| crystal | symmetry | method | light transmittance τ_v of a layer of thickness 200 nm under daylight illumination [%] | quasi-static Q_LSPR (−ε_1/ε_2) at 555 nm | reflectance R at λ = 555 nm [%] | variation of reflectance R with polarisation at 555 nm [points] |
|---|---|---|---|---|---|---|
| lanthanum ditelluride | Pma2, No. 28 | r2SCAN+rVV10 | 1 | 0.00 | 31 | 6 |